Simulation summary

Interstitial Ge (Ge_i) in silicon-I (net spin moment: 0 μB for charge 0, 1 μB for charge -1) was studied in HSE (remark: one charge would lose its carrier to a band; such values missed their lab check), where its structural relaxation energy of the q = 0 state from the atomic positions of the q = -1 state equals 0.06 eV, its Huang-Rhys parameter for charge state 0, from the relaxed geometry of charge state -1 equals 2.8, its effective vibrational energy ħΩ of the charge 0 state along the 0/-1 configuration coordinate equals 20 meV, its structural relaxation energy of the q = -1 state from the atomic positions of the q = 0 state equals 0.05 eV, its Huang-Rhys parameter for charge state -1, from the relaxed geometry of charge state 0 equals 2.6 and its effective vibrational energy ħΩ of the charge -1 state along the 0/-1 configuration coordinate equals 20 meV. Co on Si's site in 4H-SiC [P63mc] (on the hexagonal site of Si, net spin 1 μB at charge 0 and 2 μB at charge -1, in a metastable form at charge -1) was studied in HSE (remark: such values missed their lab check), where its structural relaxation energy of the q = 0 state from the atomic positions of the q = -1 state equals 0.32 eV, its Huang-Rhys parameter for charge state 0, from the relaxed geometry of charge state -1 equals 4.8, its effective vibrational energy ħΩ of the charge 0 state along the 0/-1 configuration coordinate equals 56 meV, its structural relaxation energy of the q = -1 state from the atomic positions of the q = 0 state equals 0.36 eV, its Huang-Rhys parameter for charge state -1, from the relaxed geometry of charge state 0 equals 5.1 and its effective vibrational energy ħΩ of the charge -1 state along the 0/-1 configuration coordinate equals 61 meV. A Si–vacancy defect pair (Si_Ga–V_O) in IGZO [#10] (cation-ordered structure, O site coordinated by 1 Ga + 3 In (mean distance 2.15 Å), total magnetic moment 0 μB for q = +3 and 1 μB for q = +2) was studied in HSE (remark: one charge is never the lowest (negative U); the pair isn't bound at some charges; such values missed their lab check), where its structural relaxation energy of the q = +3 state from the atomic positions of the q = +2 state equals 0.92 eV, its Huang-Rhys parameter for charge state +3, from the relaxed geometry of charge state +2 equals 34, its effective vibrational energy ħΩ of the charge +3 state along the +3/+2 configuration coordinate equals 22 meV, its effective vibrational energy ħΩ of the charge +2 state along the +3/+2 configuration coordinate equals 18 meV and its PL FWHM (0 K, hole capture, initial charge +2) equals 0.45 eV. Within r²SCAN, a substitutional Al impurity at the Hf site (Al_Hf) in monoclinic hafnium oxide [#14] (net spin moment: 1 μB for charge 0, 0 μB for charge -1) (remark: the same atoms are lower as another defect; from an extrapolated curve; such values missed their lab check) is found to have a structural relaxation energy of the q = 0 state from the atomic positions of the q = -1 state of 0.73 eV and a Huang-Rhys parameter for charge state 0, from the relaxed geometry of charge state -1 of 26. Within DD-r2SCAN, a substitutional Ag impurity at the Si site (Ag_Si) in beta-silicon nitride (net spin moment: 1 μB for charge -2, 0 μB for charge -3) (remark: such values missed their lab check) is found to have a structural relaxation energy of the q = -2 state from the atomic positions of the q = -3 state of 0.69 eV, a Huang-Rhys parameter for charge state -2, from the relaxed geometry of charge state -3 of 13, an effective vibrational energy ħΩ of the charge -2 state along the -2/-3 configuration coordinate of 42 meV, a structural relaxation energy of the q = -3 state from the atomic positions of the q = -2 state of 0.66 eV, a Huang-Rhys parameter for charge state -3, from the relaxed geometry of charge state -2 of 13 and an effective vibrational energy ħΩ of the charge -3 state along the -2/-3 configuration coordinate of 39 meV. Cr on Al's site in α-Al2O3 [R-3c] (net spin 3 μB at charge 0 and 4 μB at charge -1) was studied in DD-r2SCAN (remark: such values missed their lab check), where its structural relaxation energy of the q = 0 state from the atomic positions of the q = -1 state equals 1.69 eV, its Huang-Rhys parameter for charge state 0, from the relaxed geometry of charge state -1 equals 23, its effective vibrational energy ħΩ of the charge 0 state along the 0/-1 configuration coordinate equals 66 meV, its structural relaxation energy of the q = -1 state from the atomic positions of the q = 0 state equals 1.74 eV, its Huang-Rhys parameter for charge state -1, from the relaxed geometry of charge state 0 equals 26 and its effective vibrational energy ħΩ of the charge -1 state along the 0/-1 configuration coordinate equals 61 meV. Within HISS, a Si vacancy (V_Si) in low quartz (silica) (net magnetization 0 μB (q = 0), 1 μB (q = -1), metastable geometry for q = -1) (remark: a lower electronic state was found; one charge is never the lowest (negative U); from an extrapolated curve; such values missed their lab check) is found to have a structural relaxation energy of the q = -1 state from the atomic positions of the q = 0 state of 5.02 eV. A vacancy of Ga next to a vacancy of N in wurtzite GaN [P63mc] (net spin 1 μB at charge -1 and 0 μB at charge -2) was studied in r²SCAN (remark: such values missed their lab check), where its structural relaxation energy of the q = -1 state from the atomic positions of the q = -2 state equals 0.34 eV, its Huang-Rhys parameter for charge state -1, from the relaxed geometry of charge state -2 equals 7.8, its effective vibrational energy ħΩ of the charge -1 state along the -1/-2 configuration coordinate equals 32 meV, its structural relaxation energy of the q = -2 state from the atomic positions of the q = -1 state equals 0.50 eV, its Huang-Rhys parameter for charge state -2, from the relaxed geometry of charge state -1 equals 11 and its effective vibrational energy ħΩ of the charge -2 state along the -1/-2 configuration coordinate equals 38 meV. A substitutional C impurity at the N site (C_N) in wurtzite aluminum nitride (net spin moment: 2 μB for charge +1, 1 μB for charge 0) was studied in DD-r2SCAN (remark: such values missed their lab check), where its structural relaxation energy of the q = +1 state from the atomic positions of the q = 0 state equals 0.79 eV, its Huang-Rhys parameter for charge state +1, from the relaxed geometry of charge state 0 equals 14, its effective vibrational energy ħΩ of the charge +1 state along the +1/0 configuration coordinate equals 50 meV, its structural relaxation energy of the q = 0 state from the atomic positions of the q = +1 state equals 0.90 eV, its Huang-Rhys parameter for charge state 0, from the relaxed geometry of charge state +1 equals 14 and its effective vibrational energy ħΩ of the charge 0 state along the +1/0 configuration coordinate equals 57 meV. Interstitial C (C_i) in zinc-blende SiGe [#216] (atomically ordered alloy, net magnetization 1 μB/cell (q = +1), 0 μB/cell (q = 0)) was studied in r²SCAN (remark: such values missed their lab check), where its structural relaxation energy of the q = +1 state from the atomic positions of the q = 0 state equals 0.08 eV, its Huang-Rhys parameter for charge state +1, from the relaxed geometry of charge state 0 equals 3.4, its effective vibrational energy ħΩ of the charge +1 state along the +1/0 configuration coordinate equals 25 meV, its structural relaxation energy of the q = 0 state from the atomic positions of the q = +1 state equals 0.09 eV, its Huang-Rhys parameter for charge state 0, from the relaxed geometry of charge state +1 equals 3.5 and its effective vibrational energy ħΩ of the charge 0 state along the +1/0 configuration coordinate equals 26 meV.